## tungstenite (WS2) (space group P63/mmc), Nb substituting for W, 2H polytype, at the measured lattice, charge -1, atom: S with 2 W at 2.40 Å and 1 Nb at 2.44 Å, 2.4 Å from the defect
r2SCAN ΔSCF results
remark: such values missed their lab check, which had only other elements
change in sulfur 2p binding energy from its perfect-crystal value: -0.77 eV
initial-state contribution to the S 2p core-level shift relative to the perfect crystal: -0.77 eV
final-state contribution to the S 2p core-level shift relative to the perfect crystal: 0.00 eV

## 2H-MoS2 (space group P63/mmc), C on S's site next to a vacancy of S, 2H polytype, at the measured lattice, charge 0, atom: S with 3 Mo at 2.38 to 2.42 Å, 3.3 Å from the defect
PBEsol ΔSCF on r2SCAN geometries results
remark: such values missed their lab check, which had only other elements
change in sulfur 2p binding energy from its perfect-crystal value: 0.02 eV

## α-quartz SiO2 (space group P3221), F-S pair (F(i)–S(O)), charge -1, atom: S with 2 Si at 2.03 to 2.30 Å, part of the defect
r2SCAN ΔSCF results
remark: such values missed their lab check, which had only other elements
S 2p core-level shift with respect to S_O in the 0 charge state: -2.21 eV
S 2p BE shift due to initial-state effects, relative to the S-on-O defect at q = 0: -2.08 eV
final-state contribution to the S 2p core-level shift relative to S on the O site in charge state 0: -0.13 eV

## Si, Sn-S pair (Sn(Si)–S(Si)), charge +2, atom: S with 3 Si at 2.38 to 2.39 Å and 1 Sn at 2.69 Å, part of the defect
r2SCAN ΔSCF results
remark: such values missed their lab check, which had only other elements; one k-point can split like atoms by about 0.3 eV; less sure, as charge may have moved towards the hole
S 2p core-level shift with respect to S_Si in the 0 charge state: 1.23 eV
final-state contribution to the S 2p core-level shift relative to S on the Si site in charge state 0: 0.16 eV